Simulation summary

Compound & Case & Functional & Remark & a_iso(⁶⁷Zn) [MHz] & ⁶⁷Zn anisotropic hyperfine constant b (A∥ = a + 2b) [MHz] \\
\hline
ZnO & O vacancy next to Ag replacing Zn, charge +2, spin 1/2, about Cs symmetry, nucleus: Zn with 4 O at 1.96 to 2.01 Å, 3.28 Å from the atom with the most spin, mean of 2 alike & DD-PBE0 on HSE06 geometries & the isotropic part lacks core polarization & -5.30 & -0.50 \\